First-principles data

| crystal | symmetry | system | functional | result | expt. |
|---|---|---|---|---|---|
| K5Sr2As3 | I4/mmm | - | PBEsol | calculated electronic band gap 0.16 eV | - |
| GeSb2SeTe3 | - | two-dimensional crystal | r²SCAN | calculated electronic band gap 0.39 eV | - |
| ordered Cd0.5Hg0.5S0.25Te0.75 | Pm, No. 6 | (100) biaxial strain, ε = -2.4% | Stillinger-Weber (force field) | energy difference ΔE with respect to the unstrained lattice 6.804 meV/atom; mean in-plane stress (negative in compression) -1.489 GPa | - |
| Sn2CTe6 | C222 | at 1 GPa | PBE | a-axis lattice constant 6.878 Å; b 14.30 Å; unit-cell parameter c 7.767 Å; mass density 4.412 g/cc; mean NN distance 2.479 Å; shortest Te–neighbor distance in the first coordination shell 2.209 Å | - |
| Hf3GeO8 | P4/mmm, No. 123 | - | HSEsol | calculated electronic band gap 1.08 eV | - |
| Sb2SSeTe | R3m | -2.25% biaxial strain in the (0001) plane | PET-MAD-S 1.6+D3(BJ) (machine-learned potential) | atomic volume 27.3 Å3/atom | - |
| ordered Sn0.125Si0.875 | R3, No. 146 | - | PBEsol | wavenumber of the lowest-lying optical phonon at the Brillouin zone centre (negative if imaginary) 35.63 1/cm | - |
| TaW3Te8 | Imm2, No. 44 | - | r²SCAN+rVV10 | atomic volume 26.1 Å3/atom | - |
| tetragonal ZnF2 | - | - | PBEsol | wavenumber of the lowest-lying optical phonon at the Brillouin zone centre (negative if imaginary) 56.40 1/cm; mean electronic dielectric constant ε∞ 2.572; polarization-averaged long-wavelength refractive index 1.604; birefringence n∥ − n⊥ relative to the optic axis 0.032 | refractive index 1.497 (rutile, single crystal) |
| ScYN2 | P4/mmm, No. 123 | lattice parameters set to ScInN2 values | SevenNet-l3i5 (machine-learned potential) | arithmetic mean of the Voigt and Reuss shear moduli 139.0 GPa; Young's modulus (Voigt–Reuss–Hill average) 350.7 GPa; elastic constant C11 432.1 GPa; elastic constant C12 196.3 GPa; elastic constant C13 120.8 GPa; elastic constant C33 464.1 GPa | - |
| ordered CsTa0.5Nb0.5O3 | P4/mmm, No. 123 | - | RPBE | calculated electronic band gap 1.26 eV | - |
| Hf2ZrSnO8 | R3m, No. 160 | - | r²SCAN+D3(BJ)-ATM | calculated electronic band gap 3.42 eV | - |
| ordered CoNiGe0.5Si1.5 | Pm, No. 6 | [001] axis strained uniaxially by +2% | PBEsol | longest center-to-vertex distance in the Si coordination polyhedron 2.658 Å; strain averaged over the two transverse directions -0.740 % | - |
| ordered Ta0.5Nb0.5C | P4/mmm, No. 123 | - | r²SCAN | Debye temperature derived from elastic moduli 641.4 K | - |
| TaTi3Si4 | Pmmm | - | PBE | electronic density of states near the Fermi level (within about 0.2 eV) 0.577 states/eV per atom | - |
| SnSi11 | C2 | on the lattice of GeSi11 | r²SCAN | mean NN distance 2.339 Å; ⟨dNN⟩ (Sn site, 4-fold coordination) 2.520 Å | - |